Calculations on SiCl₃CH₂CHCH₂ adsorbate on Si-terminated RhSi(011) with the MnP structure (lattice axes b < a < c) with detailed balance with unit sticking on optB88-vdW//rev-vdW-DF2 (remark: the same calculation in rev-vdW-DF2 missed its lab check on binding energies) yield a log₁₀ of the desorption rate coefficient in s⁻¹ at 200 °C of 6.7, a log₁₀ of the desorption rate coefficient in s⁻¹ at 300 °C of 8.9 and a log₁₀ of the desorption rate coefficient in s⁻¹ at 400 °C of 10.4.
With RPBE, we obtain for an O vacancy near the interface of amorphous HfO2 on monolayer WSe2 (2.0 Å into the amorphous HfO2 from interface 1, total charge 0, reaction: the O vacancy + H2 → 2 H on its cations) (remark: one path at one site in one model; the start was held apart, and is no minimum; the H2 is bound to the site; not checked against measurements) an initial-state energy relative to the isolated neutral site and gas-phase H₂ of 0.29 eV.
With r²SCAN+rVV10//rev-vdW-DF2, we obtain for the reaction CHC* → C2* + H* on Si-terminated C49-TiSi2(021) (axes a < c < b) (remark: not checked against measurements) a reaction energy for separately adsorbed reactants and products of 0.26 eV.
With r²SCAN on r²SCAN+rVV10 geometries, we obtain for a Ru atom (in O4Ru; bonded to 4 O) of reacted RuO4 (turned into CH3O4Ru (with CH3 from the slab, on Si)) on amorphous SiO2 with 2.1 OSiMe3 and 2.1 OH per nm² (coverage 0.69 per nm²) (remark: one small patch, and a learned potential made the glass; the surface is metastable, as it has a lower form; other products may be lower; less sure, as electrons probably drifted into a level that the hole pulls down) a final-state Bader charge of Ru, including the core-hole charge of 1.51 e and a core-hole-induced increase in the adsorbate's Bader electron count (overestimates CT) of 0.47.
Calculations on a Si dopant on an Al site in alpha-AlF₃ with HSE (remark: the host's gap may be too narrow; this method missed its lab check) yield a transition level (+/-) above E_v of 8.76 eV and a transition level (+/-) below E_c of 1.77 eV.
Calculations on the reaction GeH4(g) + H* → GeH3* + H2(g) (exchange with a surface group; the molecule's Ge atom gives one of its own H atoms to the leaving group, and takes the surface's) at a surface Ge atom on H-passivated Ge(001)-(2×1) (2.56 nm² cell) with transition-state theory on HSE06-D3(BJ)//r²SCAN+rVV10 (remark: not checked against measurements; a lower path may exist) yield a log10(rate/s⁻¹) per free site from the gas at 1 Torr, 300 °C of -11.3, a log10(rate/s⁻¹) per free site from the gas at 1 Torr, 400 °C of -8.9, a log10(rate/s⁻¹) per free site from the gas at 1 Torr, 500 °C of -7.1, a log10 of the rate coefficient in s⁻¹ for crossing the barrier out of the adsorbed state at 300 °C of -4.6, a log10 of the rate coefficient in s⁻¹ for crossing the barrier out of the adsorbed state at 400 °C of -1.9 and a log10 of the rate coefficient in s⁻¹ for crossing the barrier out of the adsorbed state at 500 °C of 0.1.
Calculations on V_O defect in the interface region of a-HfO₂ on a-Al₂O₃ (4.2 Å into the amorphous Al2O3 from interface 2, at a site bonded to 3 Al) with TASK (remark: one site in one model; a metastable level in HSE06; a nearby site is lower; a lower state of another sort isn't counted; a lower structure may be missing; the same calculation in HSE06 missed its lab check) yield an E_t − E_v (+2/+1), a-HfO₂ of 3.45 eV.
Calculations on gaseous Zr(OMe)3 (name: trimethoxozirconium) with ωB97M-V//ωB97X-D3(BJ) yield a proportion of Zr 5s character in the extra electron's orbital in the optimised anion structure of 46 %, a proportion of Zr 4d character in the extra electron's orbital in the optimised anion structure of 45 %, a contribution from outside the free atoms' occupied shells to the extra electron's orbital in the optimised anion of 7 % and an RMS orbital radius of the additional electron in the relaxed negative ion of 2.5 Å.
With RPBE on rescaled r²SCAN geometries, we obtain for an isolated 0.54 nm thick (010) slab of PtSi in Pnma (3 atomic layers, 300 K, current along [001]) (remark: not checked against measurements) a conductance per unit width in the ballistic limit (Fermi energy shifted by -0.2 eV) of 3.57 G₀/nm, a conductance per unit width in the ballistic limit (Fermi energy shifted by -0.1 eV) of 3.44 G₀/nm, a conductance per unit width in the ballistic limit (Fermi energy shifted by +0.1 eV) of 2.98 G₀/nm and a conductance per unit width in the ballistic limit (Fermi energy shifted by +0.2 eV) of 3.11 G₀/nm.
With transition-state theory with Eckart tunneling on PW6B95-D3(BJ)//ωB97X-D3(BJ), we obtain for the gas-phase ligand-exchange reaction WF₆ + AlH(CH₃)₂ → WHF₅ + Al(CH₃)₂F (remark: not checked against measurements; overstated, as the saddle lies below the reactants) a log10 k_HPL at 100 °C (k in cm³/molecule/s) of -14.0, a log10 k_HPL at 200 °C (k in cm³/molecule/s) of -14.0, a log10 k_HPL at 300 °C (k in cm³/molecule/s) of -13.9 and a log10 k_HPL at 400 °C (k in cm³/molecule/s) of -13.9.
Calculations on the reaction WO(OH)Cl2* → WOCl2* + OH* on Si-terminated tetragonal WSi2(112) with r²SCAN+rVV10//rev-vdW-DF2 (remark: this method puts whole depositions too far uphill; the surface itself rearranges) yield a reaction energy for separately adsorbed reactants and products of -0.83 eV.
Calculations on a 6-atom Pt cluster on bare tetragonal W2N(001), of the β-Mo2N type with GGA-PBEsol (remark: the surface is metastable, as it has a lower form; the same calculation in r2SCAN+rVV10 missed its lab check; reactions weren't searched for, so a lower one may exist) yield an energy of the surface-bond-breaking configuration relative to the lowest-energy intact configuration of -0.07 eV.
Calculations on a free-standing (100) film of 6 cation layers cut from rutile (P42/mnm) TiO2 (2×2 cell, with 3 HCl taken up on each face per 54 Å² cell) with r²SCAN+rVV10 (remark: not checked against measurements) yield a surface excess stress parallel to the cell edge of length 5.90 Å (positive values indicate tension) of -1.71 N/m, an in-plane surface stress normal to the 5.90 Å lattice vector (positive = tensile) of -1.28 N/m and a magnitude of the surface shear stress along the 5.90 Å cell edge of 0.00 N/m.
With LAK on r²SCAN geometries, we obtain for an O atom (neighbours Ga at 1.85 Å (which has 5 O), Ga at 1.95 Å (5 O), Ga at 2.02 Å (5 O); H at 2.28 Å; 2.28 Å from the defect) at interstitial H (charge 0; as unbonded H; nearest metals Ga at 2.4 Å, Ga at 2.4 Å, Ga at 2.5 Å, Ga at 2.7 Å and Ga at 3.0 Å) in Ga₂O₃ (amorphous) (remark: a learned potential made the glass; this form is never the stable one in HSE06) a ¹⁷O Fermi contact term of -33.3 MHz, a principal ¹⁷O hyperfine coupling constant of smallest magnitude of -19.0 MHz, a principal ¹⁷O HFCC (middle in magnitude) of -19.9 MHz and a principal value of A(¹⁷O) with the largest magnitude of -60.9 MHz.
Calculations on the Re/o-Hf₀.₅Zr₀.₅O₂/Re stack in short circuit ((001)-oriented Pca2_1 film, (0001)-oriented metal) (8 cation planes thick, ordered alloy, hcp Re strained to fit the film, abrupt single-domain model, polarization counted from cubic fluorite, at the interface that the polarization points toward) with r²SCAN+rVV10 (remark: not checked against measurements; the electrode is strained by up to 5.5%) yield a number of contacts per unit area between film Zr and electrode Re atoms of 15.1 per nm², a shortest contact distance between film Zr and electrode Re atoms of 2.88 Å and a mean interfacial bond length between film Zr and electrode Re of 3.22 Å.
Calculations on a C atom (bonded to H, O and 2 C) of intact adsorbed iPrOH on bare NiSi(010), in the setting Pnma, whose b is the shortest axis (coverage 0.89 per nm²) with RPBE ΔSCF on r²SCAN+rVV10 geometries (remark: not checked against measurements; the thin slab distorts; the surface is metastable, as it has a lower form) yield a core-level C 1s binding-energy shift (relative to C bonded to H, O and 2 C in gaseous iPrOH, after adding the adsorbate-free surface's work function) of -0.56 eV.
With DD-PBE0, we obtain for chlorine interstitial (Cl_i) in a-In-Ga-Zn-O with In:Ga:Zn = 2:1:2 (at a site where it rests at charge -1 as a chloride ion, with Cl bonded to Zn at 2.53 Å, In at 2.57 Å, Zn at 2.66 Å, Fermi level at the conduction band minimum, against ½Cl2) (remark: a learned potential made the glass; not checked against measurements; one site in one model) an energy required to form the defect in charge state -1 of -0.78 eV.
With rev-vdW-DF2//r²SCAN+rVV10, we obtain for the etch step (*Si)(*SiH)SiF2 → the surface without it + SiF2(g) (SiF2 leaving; once the site has reacted with 1 HF) on (110)-oriented silicon in which every top surface atom carries one H atom (1.25 nm² cell) (remark: r2SCAN+rVV10 missed its lab check on desorption) a rxn energy (to sep. products) of 1.54 eV and a desorption energy of the gas-phase product of 0.28 eV.
Calculations on Ga on Hf's site near the interface of amorphous HfO2 on amorphous InGaZn4O7 (6.1 Å into the amorphous HfO2 from interface 1, at a site bonded to 7 O) with HSE (remark: one site in one model; a metastable level; includes a wider rearrangement of the stack; this method missed its lab check) yield an E_t − E_v (+1/0), a-InGaZn₄O₇ of 2.09 eV, an E_C − E_t (+1/0, a-InGaZn₄O₇) of 0.39 eV, an E_t − E_v (+1/0), a-HfO₂ of 1.97 eV and an E_C − E_t (+1/0, a-HfO₂) of 3.59 eV.
With HSE, we obtain for an O vacancy near the interface of SiO2 on Si0.75Ge0.25(110) strained to Si (0.9 Å into the amorphous SiO2 from interface 2, at a site bonded to 2 Si) (remark: one site in one model; shallow levels aren't counted) a charge state stable throughout the band gap of Si₀.₇₅Ge₀.₂₅ of 0.00 e.
With transition-state theory on rev-vdW-DF2//r²SCAN+rVV10, we obtain for the reaction [C2H5O]* + Ru(EtCp)2 → EtCp* + [C2H5O]Ru(EtCp) (Ru(EtCp)2 = bis(ethylcyclopentadienyl)ruthenium) at a full inhibitor layer of ethanol (bound by EtOH → C2H5O* + ½ H2; 4.7 per nm²) on clean Cu(111) (1.48 nm² cell, gas at 10 Pa) (remark: not checked against measurements; from a constrained structure, not a true saddle; with estimated vibrations) a log10 of the rate constant from the adsorbed state in s⁻¹ at 250 °C of -6.9.
Calculations on the aqueous cleavage of the Si-O bond of Si(OSiH3)2F-OSiH3 (a cluster model of SiO2) by H2O2 (keeping its O-O bond) (3 further explicit waters, etchant at 1 mol/L, an alternative to the lowest path found, associative path) with LC-ωPBE-D3(BJ)/SMD//B3LYP-D4 (remark: this method missed its lab check) yield a Gibbs energy of activation at 25 °C taken as the largest increase from the reactants or any preceding minimum of 90.5 kJ mol⁻¹.
With RPBE//rev-vdW-DF2, we obtain for the reaction 14/3 Rh(s) + B2H6(g) → 2/3 Rh7B3(s) + 3 H2(g) (remark: not checked against measurements) an electronic energy of reaction of -1.43 eV, a reaction free energy at 200 °C with each gas at 1 bar of -2.92 eV, a reaction free energy at 300 °C with each gas at 1 bar of -3.15 eV and a reaction free energy at 400 °C with each gas at 1 bar of -3.40 eV.
Calculations on bond scission in a free TaO(OH)₃ molecule to form TaO(OH)₂ and OH with CCSD(T)//ωB97X-D3(BJ) (remark: not checked against measurements) yield a BDE at 0 K of 5.49 eV.
Calculations on the antiphase domain boundary on (110) in CdTe in F4̄3m (after sliding sideways from the ideal structure) with r²SCAN yield an expansion normal to the fault plane of 0.142 Å.
With HSE06 on r²SCAN geometries, we obtain for an H atom (neighbours Zn at 1.74 Å (which has 3 O), In at 1.97 Å (4 O); nearest O at 2.68 and 2.78 Å) at an O vacancy holding one H (charge -1; as H on metal; the missing O was bonded to 1 In and 2 Zn; nearest metals Zn at 1.9 Å, In at 2.2 Å, Zn at 2.4 Å, Ga at 3.0 Å and Zn at 3.5 Å) in amorphous InGaZnO4 (remark: such values missed their lab check, which had only other elements; a learned potential made the glass; metals trap two of the electrons, and in HSE06 such forms are almost never as stable as charge +1) a quadrupolar coupling C_Q(²H) of 0.059 MHz and a quadrupolar asymmetry parameter η_Q of 0.08.
Calculations on the gas-phase dissociative electron attachment e⁻ + InMe3(SMe2) → InMe3⁻ + Me2S with ωB97M-V//ωB97X-D3(BJ) (remark: not checked against measurements) yield a 0 K thermochemical limit for the reaction of 0.34 eV.
With RPBE//rev-vdW-DF2, we obtain for CH₃N(CH₂)CHCH(CH₃)O on Si-terminated NiSi₂(111) (remark: the same calculation in rev-vdW-DF2 missed its lab check) a formation energy relative to CH₄(g), NH₃(g), H₂O(g) and H₂(g) of 5.89 eV.
Calculations on fluorine incorporated in place of oxygen in an amorphous oxide of In, Ga and Zn in the atomic ratio 10:1:1 (Fermi level at the conduction band minimum, against ½F2 and ½O2) with r²SCAN (remark: a learned potential made the glass; not checked against measurements; some sites trap no further electrons) yield a σ(E_f) over sites, q = +1 of 0.25 eV.
Calculations on the reactant complex of the gas-phase addition Ta((CH3)3CN)(N(CH3)2)3 + CH3OH → Ta((CH3)3CNH)(N(CH3)2)3(CH3O) (singlet) with ωB97M-V//ωB97X-D3(BJ) (remark: not checked against measurements) yield a ΔH_298 with respect to the isolated reactants of -28.6 kJ mol⁻¹.
With transition-state theory on rev-vdW-DF2//r²SCAN+rVV10, we obtain for the reaction F* + H* → HF(g) (recombinative desorption) at the two atoms of one dimer (Ge-F and Ge-H) on otherwise hydrogen-covered silicon (001)-(2×1) surface (2.36 nm² cell) (remark: r2SCAN+rVV10 missed its lab check on barriers) a log10 of the rate coefficient for crossing the barrier, in s⁻¹, at 400 °C of 1.5, a log10 of the rate coefficient for crossing the barrier, in s⁻¹, at 600 °C of 4.2, a log10 of the rate coefficient for crossing the barrier, in s⁻¹, at 800 °C of 5.9 and a log10 of the rate coefficient for crossing the barrier, in s⁻¹, at 1000 °C of 7.1.
With RPBE//rev-vdW-DF2, we obtain for *Al(C₂H₅)₃ decomposition to *Al(C₂H₅)₂ + *C₂H₅ over the Al-terminated (001) facet of θ-phase CuAl₂ with acetylacetonate (acac) preadsorbed at 2.2 nm⁻² (1.83 nm² cell, acac: acetylacetonate) (remark: the layer has a lower arrangement that the search missed; the surface itself rearranges; the layer rearranges into a higher form than its reference, and a lower one may exist; only an estimate, as no saddle converged) a saddle-point energy with respect to the gaseous reactant of 2.15 eV.